BAs (F-43m) with S on 6.25% of the As sites (2.3×10²¹ cm⁻³) (periodic array of neutral dopants, at the undoped r2SCAN lattice, no spin-orbit coupling) was studied in LAK on r2SCAN geometries (remark: not checked against measurements), where its folding-corrected band slope dE/dk at the Fermi surface relative to the undoped band's equals 0.96, its Fermi-surface spectral weight of the unfolded band equals 90 %, its S character of the band at the Fermi surface equals 9.4 % and its pre-doping band weight on the replaced atom at E_F equals 3.5 %.

Within HSE06-D3(BJ)//r2SCAN+rVV10, the etch step (*Si)SiF3 + Br(g) → *Si• + SiBrF3(g) (Br• breaking the last Si-Si back bond; once the site has reacted with 2 F2) on Si(100)-(2×1), with one F on each dimer atom (1.18 nm² cell) (remark: not checked against measurements; its electronic state is in doubt) is found to have a desorption energy (E_des) of the gas-phase product of 0.50 eV.

A pair made of a zinc-on-gallium substitution and a zinc-on-gallium substitution in monoclinic gallium oxide (ground-state configuration in each charge state) was studied in DFT-HSE06 (remark: the supercell may bias an open shell's anisotropy; not checked against measurements), where its linear strain dependence of the formation energy under in-plane biaxial tension on (001), defect charge -1, Fermi level pinned at the valence band edge equals -116 meV/% and its rate of change of formation energy with axial tensile strain, stress applied along [100] only, charge -1, electron chemical potential at the valence band maximum equals -54 meV/%.

MoF6 adsorbed on amine-functionalized monoclinic HfO2(001) with bridging NH2 and bridging OH at 3.8 and 3.8 per nm², respectively (adsorbed without dissociation, 0.95/nm²) was studied in r2SCAN+rVV10 (remark: not checked against measurements; the surface is metastable, as it has a lower form; at best metastable, as a reacted form is lower in r2SCAN+rVV10), where its E_ads (negative for stable adsorption) equals -1.45 eV.

A pair made of an aluminum-on-silicon substitution and fluorine in an interstitial position in low quartz (silica) (net magnetization 1 μB (q = -1), 0 μB (q = -2)) was studied in HISS + one-dimensional multiphonon theory with HSE06 coupling (remark: it has rearranged away from the named sites; the pair isn't bound at some charges; from an extrapolated curve; other routes probably dominate; such values missed their lab check badly, and real capture can be far faster), where its hole capture cross section by direct multiphonon emission at room temperature for the defect in charge state -2 equals 4.5e-20 cm².

Within DFT-HSE06, an N vacancy near the interface of Al2SiO5 on GaN(0001) (3.5 Å into the GaN from interface 2, the N face, (000-1), of GaN against Al2SiO5, at a site bonded to 4 Ga) (remark: one site in one model) is found to have a M_tot (spin) for charge state -1 of 0.00 μ_B and a shortest Ga-Ga distance across the vacancy in charge state -1 of 2.70 Å.

The reaction GeH3* → GeH* + H2(g) (elimination from an adsorbed fragment; the group's H leaves with one of its own H atoms) at two bonded surface atoms (Ge-GeH3 and Ge-H) on otherwise hydrogen-covered silicon (110) surface (1.25 nm² surface cell) was studied in transition-state theory on RPBE//r2SCAN+rVV10 (remark: not checked against measurements; a higher saddle may lie on the way; the surface rearranged as it relaxed), where its lg(k/s⁻¹) at 400 °C equals 1.9, its lg(k/s⁻¹) at 600 °C equals 4.5, its lg(k/s⁻¹) at 800 °C equals 6.2 and its lg(k/s⁻¹) at 1000 °C equals 7.3.

An In atom (bonded to 5 O; 3.81 Å from the defect) at an O vacancy holding one H (charge +1; as H on metal; the missing O was bonded to 1 In and 3 Zn; nearest metals Zn at 1.8 Å, Zn at 1.8 Å, Zn at 2.0 Å, In at 2.4 Å and Ga at 3.6 Å) in amorphous In-Ga-Zn oxide (In:Ga:Zn = 1:1:4) was studied in DFT-r2SCAN (remark: not checked against measurements; a learned potential made the glass; without the cell's charged background, about 0.2 eV higher per unit of positive charge; with the core hole its sign may differ), where its initial-state In 1s core-level shift (CLS) from the mean In binding energy in the defect-free film equals 0.24 eV and its ΔE_B(In 1s, initial state) with respect to the same site in the defect-free cell equals 0.11 eV.

A chromium-on-titanium substitution in rutile titanium dioxide (P42/mnm, no. 136) (charge +1, spin 1/2, about C1 symmetry, nucleus: Ti with 6 O at 1.92 to 2.00 Å, 2.96 Å from the atom with the most spin) was studied in DFT-HSE06 (remark: not checked against measurements), where its ⁴⁷Ti quadrupolar coupling constant equals -23.7 MHz and its quadrupolar asymmetry parameter η_Q equals 0.19.

Cr on Ta's site in Ta5N6 (P63/mcm) (the lowest of the inequivalent sites) was studied in PBEsol on r2SCAN geometries (remark: not checked against measurements), where its defect formation energy of dissolved Cr, chemical potentials fixed by bulk Cr and bulk Ta equals 1.07 eV.

thermal ALD of CoSi2 on Si-terminated CoSi2(111) using CoH(PF3)4 and then SiH4 (doses: 10 Pa for 2 s then 100 Pa for 10 s, with 5 s purges) was studied in a mean-field microkinetic model on r2SCAN+rVV10//rev-vdW-DF2 (worse than guessing on published processes) (remark: this model missed its lab check; growth from the precursor alone may be false; no growth of CoSi2; that may be false, as this functional puts deposition too far uphill), where its net number of Co atoms deposited per unit area per cycle at 100 °C equals 0.00 atoms/nm², its net number of Si atoms deposited per unit area per cycle at 100 °C equals 0.00 atoms/nm², its net number of Co atoms deposited per unit area per cycle at 200 °C equals 0.00 atoms/nm² and its net number of Si atoms deposited per unit area per cycle at 200 °C equals 0.00 atoms/nm².

ligand dissociation Zn(C2H5)(acac)* → acac* + Zn(C2H5)* on the (0001) facet of Co (acac: acetylacetonate) was studied in harmonic transition-state theory on optB88-vdW//rev-vdW-DF2 (remark: the same calculation in rev-vdW-DF2 missed its lab check on barriers; the path may not begin at the reactant's pose; no saddle, as the path falls straight to the products), where its log10 k_b (s⁻¹ per site, unit coverages) at 300 °C equals 9.1 and its reactive sticking coefficient at 300 °C (log10) equals 0.0.